Simulation summary

compound	space group	method	remark	heat of formation [eV atom⁻¹]
LaMnFePb2	I-4m2	HSE	not the ground state	-0.20
FeNi7	Fm-3m	GGA-PBEsol	-	-0.03